Task: estimate the LAK ΔSCF on r2SCAN geometries result for an O atom (of a hydroxyl; neighbours Ga at 2.02 Å (which has 5 O), In at 2.06 Å (5 O); H at 0.981 Å; 0.98 Å from the defect) at interstitial H (charge +1; as a hydroxyl; nearest metals Ga at 2.5 Å, Ga at 2.6 Å, Zn at 2.6 Å, In at 2.7 Å and Ga at 2.9 Å) in amorphous InGaZnO4 of low density (5.24 g/cm³) (remark: a learned potential made the glass; without the cell's charged background, about 0.2 eV higher per unit of positive charge).
Answer: core-level O 1s binding-energy shift (relative to its element's mean in the defect-free film) 1.05 eV

Q: What does r2SCAN ΔSCF give for the complex formed by an oxygen vacancy and hydrogen in an interstitial position (V_O–H_i) in low quartz (silicon dioxide) (charge -1, atom: O with 2 Si at 1.59 to 1.77 Å, 2.4 Å from the defect) (remark: such values missed their lab check)?
A: The core-level O 1s binding-energy shift (relative to the perfect crystal) is -2.48 eV, the initial-state part of the O 1s shift (relative to the perfect crystal) is -2.06 eV and the final-state (screening) part of the O 1s shift (relative to the perfect crystal) is -0.42 eV.

Q: What does r2SCAN ΔSCF on HSE06 geometries give for an O atom (bonded to 1 Al at 1.82 Å and 2 Hf at 2.07 to 2.17 Å; 1.6 Å from the defect's centre; 1.3 Å into the amorphous HfO2 from the interface) at an O vacancy (charge +1; spin moment 1 μB; 1.7 Å into the amorphous HfO2 from the interface) in a stack of amorphous HfO2 on amorphous Al2O3 (remark: atoms' shifts narrowly missed their lab check; one small model of the interface; the mean of any spin-split line; includes a wider rearrangement of the stack; the carrier is trapped on other atoms nearby)?
A: The core-level O 1s binding-energy shift (relative to the same atom without the defect) is -0.23 eV.

Task: estimate the PBEsol ΔSCF on HSE06 geometries result for an O atom (bonded to 2 Si at 1.60 to 1.62 Å with an angle of 116°; 2.6 Å from the defect's centre; 4.1 Å into the amorphous Si2N2O from the interface) at a Si dangling bond (backed by two N and one O) with added OH (charge 0; 3.9 Å into the amorphous Si2N2O from the interface) in a stack of Si2N2O on Si(001) (remark: atoms' shifts narrowly missed their lab check; one small model of the interface).
Answer: core-level O 1s binding-energy shift (relative to the mean line inside the amorphous Si2N2O without the defect) 0.73 eV, initial-state part of the O 1s shift (relative to the mean line inside the amorphous Si2N2O without the defect) 0.61 eV and final-state (screening) part of the O 1s shift (relative to the mean line inside the amorphous Si2N2O without the defect) 0.12 eV

Task: estimate the LAK ΔSCF on r2SCAN geometries result for an O atom (neighbours Zn at 1.89 Å (which has 3 O), In at 2.09 Å (4 O), In at 2.13 Å (6 O); 3.0 Å from the defect) at an O vacancy holding one H (charge -1; as H on metal; the missing O was bonded to 1 In and 3 Zn; nearest metals Zn at 2.0 Å, Zn at 2.1 Å, Zn at 2.4 Å, In at 2.5 Å and Zn at 3.1 Å) in In-Zn-O in the amorphous phase (In:Zn at. ratio 1:3) (remark: not checked against measurements; a learned potential made the glass; it may ionize in a larger cell; metals trap two of the electrons, and in HSE06 such forms are almost never as stable as charge +1; includes a lasting rearrangement of the glass; without the cell's charged background, about 0.2 eV higher per unit of positive charge).
Answer: core-level O 1s binding-energy shift (relative to its element's mean in the defect-free film) -0.67 eV

Task: estimate the LAK ΔSCF on r2SCAN geometries result for an O atom (neighbours Ga at 1.98 Å (which has 5 O), In at 2.18 Å (6 O), In at 2.24 Å (6 O), In at 2.45 Å (4 O); 3.63 Å from the defect) at an O vacancy holding one H (charge -1; as H on metal; the missing O was bonded to 3 In; nearest metals In at 1.7 Å, In at 1.9 Å, In at 2.4 Å, Ga at 3.4 Å and In at 3.4 Å) in In-Ga-O in the amorphous phase (In:Ga at. ratio 1:1) (remark: not checked against measurements; a learned potential made the glass; metals trap two of the electrons, and in HSE06 such forms are almost never as stable as charge +1; without the cell's charged background, about 0.2 eV higher per unit of positive charge).
Answer: core-level O 1s binding-energy shift (relative to its element's mean in the defect-free film) -0.44 eV

Task: estimate the PBEsol ΔSCF on r2SCAN+rVV10 geometries result for an O atom (in CHO2; bonded to C; accepting an H bond from O) of reacted HCOOH (split into CHO2 (on Al) and H (on O)) on amorphous Al2O3 surface with OH at an areal density of 7.2 nm⁻² (surface coverage 0.90 nm⁻²) (remark: not checked against measurements; one small patch, and a learned potential made the glass; the surface is metastable, as it has a lower form; other products may be lower).
Answer: core-level O 1s binding-energy shift (relative to O bonded to C in gaseous HCOOH) -1.35 eV

Task: estimate the LAK ΔSCF on r2SCAN geometries result for an O atom (neighbours Zn at 1.91 Å (which has 4 O), In at 2.10 Å (6 O), In at 2.24 Å (5 O), In at 2.36 Å (6 O); 3.84 Å from the defect) at an O vacancy holding one H (charge -1; as H on metal; the missing O was bonded to 2 In and 2 Ga; nearest metals Ga at 1.8 Å, Ga at 2.2 Å, In at 2.3 Å, In at 2.3 Å and Ga at 3.4 Å) in amorphous In-Ga-Zn oxide (In:Ga:Zn = 4:1:1) (remark: not checked against measurements; a learned potential made the glass; the structure isn't a minimum in HSE06; it may ionize in a larger cell; metals trap two of the electrons, and in HSE06 such forms are almost never as stable as charge +1; without the cell's charged background, about 0.2 eV higher per unit of positive charge).
Answer: core-level O 1s binding-energy shift (relative to its element's mean in the defect-free film) -0.03 eV

Task: estimate the LAK ΔSCF on r2SCAN geometries result for an O atom (of a hydroxyl; neighbours In at 2.09 Å (which has 5 O), In at 2.17 Å (6 O); H at 0.980 Å; 0.98 Å from the defect) at interstitial H (charge +1; as a hydroxyl; nearest metals Zn at 2.3 Å, In at 2.6 Å, In at 2.8 Å, In at 2.9 Å and Zn at 3.2 Å) in In-Zn-O in the amorphous phase (In:Zn at. ratio 1:2) (remark: a learned potential made the glass; without the cell's charged background, about 0.2 eV higher per unit of positive charge).
Answer: core-level O 1s binding-energy shift (relative to its element's mean in the defect-free film) 1.53 eV

Task: estimate the HSE06 ΔSCF on r2SCAN+rVV10 geometries result for an O atom (bonded to C and Si; one of 2 alike) of intact adsorbed Si(OEt)4 on hydroxylated monoclinic HfO2(-111), with 2.3 terminal OH and 2.3 bridging OH per nm² (coverage 0.76 per nm²) (remark: not checked against measurements).
Answer: core-level O 1s binding-energy shift (relative to O bonded to C and Si in gaseous Si(OEt)4) -1.22 eV

Task: estimate the r2SCAN ΔSCF on r2SCAN+rVV10 geometries result for an O atom (in Cl3MoO; bonded to Mo, and to W of the surface) of the adsorbed product of the step MoOCl4 → MoOCl3* + Cl* on uncovered (110) face of tungsten (surface coverage 0.88 nm⁻²) (remark: not checked against measurements; not fully relaxed in its magnetic state; the product may have lower forms).
Answer: core-level O 1s binding-energy shift (relative to O bonded to Mo in gaseous MoOCl4, after adding the adsorbate-free surface's work function) -4.30 eV, initial-state part of the O 1s shift (relative to O bonded to Mo in gaseous MoOCl4, after adding the adsorbate-free surface's work function) -1.82 eV and final-state (screening) part of the O 1s shift (relative to O bonded to Mo in gaseous MoOCl4, after adding the adsorbate-free surface's work function) -2.48 eV

Task: estimate the LAK ΔSCF on r2SCAN geometries result for an O atom (neighbours Ga at 1.84 Å (which has 4 O), Ga at 1.90 Å (4 O), In at 2.13 Å (5 O); 3.38 Å from the defect) at an O vacancy holding one H (charge -1; as H on metal; the missing O was bonded to 3 In and 1 Ga; nearest metals Ga at 2.3 Å, In at 2.3 Å, In at 2.4 Å, In at 2.5 Å and Zn at 3.1 Å) in non-crystalline In–Ga–Zn oxide with [In]:[Ga]:[Zn] = 1:2:1 (remark: not checked against measurements; a learned potential made the glass; it may ionize in a larger cell; metals trap two of the electrons, and in HSE06 such forms are almost never as stable as charge +1; includes a lasting rearrangement of the glass; without the cell's charged background, about 0.2 eV higher per unit of positive charge).
Answer: core-level O 1s binding-energy shift (relative to its element's mean in the defect-free film) -0.14 eV

Task: estimate the r2SCAN ΔSCF on HSE06 geometries result for an O atom (bonded to 1 P at 1.61 Å and 1 Si at 1.62 Å with an angle of 143°; bonded to the added P; 4.2 Å into the amorphous SiO2 from the interface) at a Si dangling bond (backed by three O) with P in place of the Si (charge 0; 3.1 Å into the amorphous SiO2 from the interface) in a stack of SiO2/Si(001) (remark: atoms' shifts narrowly missed their lab check; one small model of the interface).
Answer: core-level O 1s binding-energy shift (relative to the mean line inside the amorphous SiO2 without the defect) -0.22 eV

Q: What does r2SCAN ΔSCF on HSE06 geometries give for an O atom (bonded to 2 Si at 1.62 to 1.63 Å with an angle of 124°; 0.9 Å into the amorphous SiO2 from the interface at the Si face (0001) of 4H-SiC) in a stack of nitrided SiO2 film on the polar 4H-SiC surfaces (remark: atoms' shifts narrowly missed their lab check; one small model of the interface)?
A: The core-level O 1s binding-energy shift (relative to the mean line inside the amorphous SiO2) is -0.79 eV.

Q: What does HSE06 ΔSCF on r2SCAN geometries give for an O atom (neighbours Ga at 1.84 Å (which has 5 O), Ga at 1.86 Å (4 O), Ga at 1.88 Å (5 O); 2.57 Å from the defect) at interstitial H (charge -1; as H on metal; nearest metals Ga at 1.6 Å, Ga at 2.8 Å, Ga at 2.9 Å, Ga at 3.0 Å and Ga at 3.2 Å) in non-crystalline Ga2O3 (remark: not checked against measurements; a learned potential made the glass; usually not the lowest form at this charge; without the cell's charged background, about 0.2 eV higher per unit of positive charge)?
A: The core-level O 1s binding-energy shift (relative to its element's mean in the defect-free film) is -0.35 eV.

Q: What does r2SCAN ΔSCF on r2SCAN+rVV10 geometries give for an O atom (in a molecule with no bond to the surface; bonded to H and C; donating an H bond to N) of intact adsorbed acetic acid on β-Si3N4(0001) with 6.0 NH2 and 6.0 NH per nm² (coverage 0.67 per nm²) (remark: not checked against measurements)?
A: The core-level O 1s binding-energy shift (relative to O bonded to H and C in gaseous AcOH) is -3.36 eV, the initial-state part of the O 1s shift (relative to O bonded to H and C in gaseous AcOH) is -1.69 eV and the final-state (screening) part of the O 1s shift (relative to O bonded to H and C in gaseous AcOH) is -1.67 eV.

Task: estimate the PBEsol ΔSCF on r2SCAN geometries result for an O atom (bonded to 3 Al at 1.80 to 2.02 Å and 1 Ti at 2.10 Å; 2.0 Å into the amorphous Al2O3 from the electrode's outer plane) in a stack of Al2O3 (amorphous) contacted on both sides by TiN(001) (remark: atoms' shifts narrowly missed their lab check; one small model of the interface; the stack has a lower, rebuilt form; the shift's zero is unsure by a few tenths of an eV).
Answer: core-level O 1s binding-energy shift (relative to the mean line 3 to 5.5 Å from the metal in the amorphous Al2O3) -0.78 eV, initial-state part of the O 1s shift (relative to the mean line 3 to 5.5 Å from the metal in the amorphous Al2O3) -0.10 eV and final-state (screening) part of the O 1s shift (relative to the mean line 3 to 5.5 Å from the metal in the amorphous Al2O3) -0.68 eV

Task: estimate the r2SCAN ΔSCF on HSE06 geometries result for an O atom (bonded to 4 Hf at 2.07 to 2.42 Å; 4.0 Å from the defect's centre; 2.9 Å into the amorphous HfO2 from the interface) at a Si dangling bond (backed by three Si) with Sb in place of the Si (charge 0; 0.3 Å into the Si from the interface) in a stack of HfO2/Si(001) (remark: atoms' shifts narrowly missed their lab check; one small model of the interface).
Answer: core-level O 1s binding-energy shift (relative to the same atom without the defect) -0.07 eV

Q: What does LAK ΔSCF on r2SCAN geometries give for an O atom (neighbours Ga at 1.96 Å (which has 5 O), Ga at 2.10 Å (5 O), In at 2.22 Å (6 O)) in non-crystalline In–Ga–Zn oxide with [In]:[Ga]:[Zn] = 4:2:3 (undefected host, quenched structure no. 1) (remark: not checked against measurements; a learned potential made the glass)?
A: The core-level O 1s binding-energy shift (relative to its element's mean in the defect-free film) is -0.35 eV.

Q: What does r2SCAN ΔSCF give for an O atom (neighbours Ga at 1.91 Å (which has 3 O), Zn at 2.11 Å (4 O), In at 2.12 Å (5 O), In at 2.31 Å (6 O); 2.36 Å from the defect) at an O vacancy (charge 0; the missing O was bonded to 1 In, 1 Ga and 1 Zn; nearest metals Ga at 1.4 Å, In at 1.8 Å, Zn at 2.4 Å, Zn at 3.2 Å and Zn at 3.3 Å) in non-crystalline In–Ga–Zn oxide with [In]:[Ga]:[Zn] = 1:1:2 (remark: not checked against measurements; a learned potential made the glass)?
A: The core-level O 1s binding-energy shift (relative to its element's mean in the defect-free film) is -0.62 eV.

Task: estimate the PBEsol ΔSCF on r2SCAN geometries result for the complex formed by a zinc dopant on an indium site and an oxygen vacancy (Zn_In–V_O) in bixbyite indium(III) oxide [Ia-3] (charge +1, on the In site with 6 O at 2.13 to 2.23 Å, atom: O with 1 Zn at 2.08 Å and 3 In at 2.12 to 2.28 Å, 2.1 Å from the defect) (remark: such values missed their lab check).
Answer: core-level O 1s binding-energy shift (relative to the perfect crystal) 0.43 eV

Task: estimate the r2SCAN ΔSCF result for an O atom (neighbours Zn at 1.95 Å (which has 5 O), In at 2.05 Å (5 O), In at 2.05 Å (5 O); 2.61 Å from the defect) at an O vacancy holding one H (charge +1; as H on metal; the missing O was bonded to 3 In; nearest metals In at 2.0 Å, In at 2.3 Å, In at 2.5 Å, Zn at 3.6 Å and In at 3.7 Å) in non-crystalline In–Ga–Zn oxide with [In]:[Ga]:[Zn] = 3:1:2 (remark: not checked against measurements; a learned potential made the glass; without the cell's charged background, about 0.2 eV higher per unit of positive charge).
Answer: core-level O 1s binding-energy shift (relative to its element's mean in the defect-free film) -0.83 eV

Task: estimate the r2SCAN ΔSCF result for an oxygen vacancy (V_O) in periclase (magnesia) (charge 0, atom: O with 6 Mg at 2.10 to 2.11 Å, 3.0 Å from the defect) (remark: such values missed their lab check).
Answer: core-level O 1s binding-energy shift (relative to the perfect crystal) -0.12 eV, initial-state part of the O 1s shift (relative to the perfect crystal) 0.02 eV and final-state (screening) part of the O 1s shift (relative to the perfect crystal) -0.14 eV

Q: What does PBEsol ΔSCF on r2SCAN+rVV10 geometries give for an O atom (in C2H5O2; bonded to H and C) of reacted acetic acid (turned into C2H5O2 (with H from the slab, on Si)) on Si(110) slab with every first-layer Si singly terminated by H (surface coverage 0.80 nm⁻²) (remark: not checked against measurements; other products may be lower)?
A: The core-level O 1s binding-energy shift (relative to O bonded to H and C in gaseous AcOH) is -2.55 eV.